Simulation summary

At the r2SCAN+U level, a neutral missing vanadium atom (Va_V) in V3B2O6 in Pnnm, #58 (V-rich conditions) shows a ΔEf of 1.32 eV.

According to r2SCAN meta-GGA, a neutral missing Mg atom (V_Mg) in Pt2CoMg in P4/mmm, #123 (Mg-rich conditions) has a ΔEf of 2.85 eV.

At the r2SCAN meta-GGA level, a neutral O vacancy in MgSi(BO3)2 in R-3 (O-rich) shows a ΔEf of 6.85 eV.

According to r2SCAN meta-GGA, a neutral missing N atom (V_N) in WZr15O9N16 in R3, #146 (N-rich conditions) has a ΔEf of 1.54 eV.

At the r2SCAN meta-GGA level, a neutral missing S atom (V_S) in Y2Ca3S6 in C2/m, #12 (S-rich conditions) shows a ΔEf of 5.16 eV.

At the r2SCAN meta-GGA level, a neutral missing In atom (V_In) in AlInRhZr7 in P4mm, #99 (In-rich conditions) shows a ΔEf of 2.00 eV.

According to r2SCAN+rVV10, a neutral missing Se atom (V_Se) in ZnCa3NaAsSe3 in P4/nmm, #129 (Se-rich conditions) has a ΔEf of 4.98 eV.

According to r2SCAN+U, a neutral missing O atom (V_O) in Sc2CoO4 in Fd-3m, #227 (O-rich conditions) has a ΔEf of 6.75 eV.

According to r2SCAN meta-GGA, a neutral missing Se atom (V_Se) in Mg11As4Se5 in R-3m, #166 (Se-rich conditions) has a ΔEf of 4.52 eV.

According to r2SCAN+rVV10, a neutral missing S atom (V_S) in ZrCaS3 in R-3, #148 (S-rich conditions) has a ΔEf of 4.39 eV.

At the r2SCAN+rVV10 level, a neutral missing Te atom (V_Te) in YBa2RbTe4 in Cmmm, #65 (Te-rich conditions) shows a ΔEf of 4.29 eV.

At the r2SCAN meta-GGA level, a neutral missing O atom (V_O) in NiMgY2O6 in P2_1/c, #14 (O-rich conditions) shows a ΔEf of 3.34 eV.

According to r2SCAN meta-GGA, a neutral missing Ba atom (V_Ba) in PtBaSb in P6_3/mmc, #194 (Ba-rich conditions) has a ΔEf of 4.33 eV.

According to r2SCAN meta-GGA, a neutral missing B atom (V_B) in Al3BN4 in Pmn2_1, #31 (B-rich conditions) has a ΔEf of 8.32 eV.

At the r2SCAN meta-GGA level, a neutral missing Cd atom (V_Cd) in Al3CdLiAs4 in P-43m, #215 (Cd-rich conditions) shows a ΔEf of 2.86 eV.

According to r2SCAN+rVV10, a neutral missing Te atom (V_Te) in Mo2HgTe4 in P-3m1, #164 (Te-rich conditions) has a ΔEf of 2.76 eV.

At the r2SCAN meta-GGA level, a neutral missing O atom (V_O) in Ru2Na2O7 in Ima2, #46 (O-rich conditions) shows a ΔEf of -1.47 eV.

At the r2SCAN meta-GGA level, a neutral missing S atom (V_S) in Li3SiS in R-3m, #166 (S-rich conditions) shows a ΔEf of 5.12 eV.

According to r2SCAN meta-GGA, a neutral missing Ni atom (V_Ni) in Pt3NiW2 in Pmmn, #59 (Ni-rich conditions) has a ΔEf of 2.10 eV.

At the r2SCAN+rVV10 level, a neutral missing As atom (V_As) in Cd2Ca6As2S5 in R-3m, #166 (As-rich conditions) shows a ΔEf of 1.87 eV.

At the DFT (PBEsol) level, a neutral N vacancy in UZrN2 in R-3m (N-rich) shows a ΔEf of 4.29 eV.

At the r2SCAN+rVV10 level, a neutral missing Se atom (V_Se) in ordered YMg0.5Cd1.5AsSe2 in Pm, #6 (Se-rich conditions) shows a ΔEf of 3.57 eV.

According to r2SCAN+rVV10, a neutral As vacancy in Ba4AsTe2Br in I4/mmm (As-rich) has a ΔEf of 3.41 eV.

According to r2SCAN meta-GGA, a neutral missing Mn atom (V_Mn) in MnLa3Si5 in Fdd2, #43 (Mn-rich conditions) has a ΔEf of 0.19 eV.

At the r2SCAN meta-GGA level, a neutral missing O atom (V_O) in Pa2PrO6 in P-3m1, #164 (O-rich conditions) shows a ΔEf of 6.10 eV.

At the r2SCAN meta-GGA level, a neutral N vacancy in Sc2HfN3 in P-3m1 (N-rich) shows a ΔEf of 4.41 eV.

According to r2SCAN meta-GGA, a neutral missing Ga atom (V_Ga) in Ga2Mo2NbB4 in Immm, #71 (Ga-rich conditions) has a ΔEf of 0.34 eV.

At the r2SCAN meta-GGA level, a neutral missing N atom (V_N) in TiLi2N2 in I4_1/acd, #142 (N-rich conditions) shows a ΔEf of 4.40 eV.

According to r2SCAN+rVV10, a neutral Sb vacancy in Lu5Ag2Sb in I4/mcm (Sb-rich) has a ΔEf of 4.30 eV.

According to r2SCAN meta-GGA, a neutral missing Sr atom (V_Sr) in BeIr2SrB in P4/mmm, #123 (Sr-rich conditions) has a ΔEf of 3.60 eV.

According to r2SCAN meta-GGA, a neutral missing Zn atom (V_Zn) in ZnIrCa in Cmcm, #63 (Zn-rich conditions) has a ΔEf of 2.20 eV.

According to r2SCAN meta-GGA, a neutral missing O atom (V_O) in MoAgO3 in Pm-3m, #221 (O-rich conditions) has a ΔEf of 4.36 eV.